{"compound": "ZnSiAsP", "space_group": "Cc", "system": "phosphorus monovacancy (V_{P})", "method": "HSE", "transition level ε(1+/1-) measured from the VBM [eV]": 0.91, "transition level ε(1+/1-) measured down from the CBM [eV]": 0.90}